DFT results

With GAM, we obtain for Cd1 Pd4 Sn1 Zn2 (P4/mmm) a V/N of 16.7 Å³ per atom.
Calculations on Fe4 Pd1 Pt3 (C222) with r2SCAN yield a formation enthalpy of -0.24 eV per atom.
Calculations on KSnP (P3m1) with PBEsol (remark: without LO-TO splitting) yield a highest Γ-point phonon frequency of 302 cm-1.
With SG4, we obtain for ZnTe (F-43m) (-1.2% uniaxial strain along [110]) a calculated bandgap of 1.26 eV. Experiment gives unstrained ZnTe (cubic, F-43m) a band gap of 2.25 eV (300 K).
With r2SCAN, we obtain for Au1 Ga5 Te8 (P-42m) (remark: doubtful) a c-axis κ_lat at 300 K of 0.825 W/(m·K) and an orientation-averaged phonon thermal conductivity at 300 K for isotopically pure material of 1.488 W/(m·K).
Calculations on Sr2Y2O5 (C2/m) with HSE06 yield a formation enthalpy of -3.26 eV per atom.
Calculations on NaInSnF6 (P312) (+1% biaxial strain in the (0001) plane, other dimensions held) with PBEsol yield an E(ε) − E(0) of 0.745 meV per atom and a mean in-plane stress σ_∥ (positive = tensile) of 0.645 GPa.
With PBEsol, we obtain for Al4 Cu1 Ti1 (P3m1) a min. optical phonon freq. at Γ (imag. as negative) of 75.34 cm-1, a phonon resistivity ρ_ph perpendicular to c at T = 300 K of 24.37 uOhm cm, a 300 K lattice-scattering resistivity along c of 53.50 uOhm cm, a total EPC strength λ of 0.817 and an electronic mean free path at T = 300 K of 4.202 nm.
Calculations on MgTiIrGa (F-43m) with HSE06 yield a V/N of 14.8 Å³ per atom.
Calculations on rock-salt ZnO (Fm-3m) (-1% uniaxial strain along [111]) with HSE06 yield a calculated bandgap of 2.75 eV. As measured, unstrained ZnO (phase not stated) has a band gap of 3.2 eV (probably optical gap).
Calculations on Be1 Cd2 Te3 (Cc) with PET-OMat-S (machine-learned potential) yield a min. optical phonon freq. at Γ (imag. as negative) of 35.31 cm-1.
Calculations on In3 Pd2 (P-3m1) (uniaxial strain ∥ [11-20]: +2%) with r2SCAN yield an average DOS within approximately ±0.2 eV of the Fermi level of 0.284 states/eV per atom, an E(ε) − E(0) of 2.353 meV per atom and a σ (uniaxial, tension positive) of 1.824 GPa.
Calculations on RbClF (I4/mmm) with SevenNet-0 (machine-learned potential) yield a formation enthalpy of -1.83 eV per atom.
With HSE06, we obtain for ordered Mg0.75Hg0.25O (P4/nmm) a V/N of 11.0 Å³ per atom.
Calculations on YRhH6 (R-3m) with PBEsol yield a formation enthalpy of -0.46 eV per atom.
With r²SCAN+D3(BJ), we obtain for Ga5 N4 (R-3m) (remark: without LO-TO splitting) a highest Γ-point phonon frequency of 652 cm-1.
With HSE06, we obtain for Bi1 S2 Ti1 (P-6m2) a formation enthalpy of -1.05 eV per atom.
Calculations on Al1 Bi3 Ga2 (Pmm2) with HSE06 yield an average DOS within approximately ±0.4 eV of the Fermi level of 0.050 states/eV per atom.
With HSE06, we obtain for As2 In7 P2 Sb3 (I-4m2) a calculated bandgap of 0.27 eV.
With LDA, we obtain for Cu6GaGe (P-6m2) an average DOS within approximately ±0.2 eV of the Fermi level of 0.305 states/eV per atom.
Calculations on Al1 Si1 Te3 (P-31m) (at the lattice parameters of InSiTe3) with LDA yield a calculated minimum direct band gap of 0.990 eV.
Calculations on Mg1 Mo1 Se4 (C2/c) (under biaxial strain of -1.5% in the (010) plane) with LDA yield a V/N of 22.8 Å³ per atom.
Calculations on S3 Se5 Sn3 Ti1 (P3m1) with r²SCAN+D3(BJ) yield a formation enthalpy of -0.70 eV per atom.
Calculations on ordered Sc0.75Al0.25N (Pm-3m) (uniaxial strain ∥ [001]: -0.75%) with PBEsol yield an E(ε) − E(0) of 0.756 meV per atom and a σ (uniaxial, tension positive) of -2.900 GPa.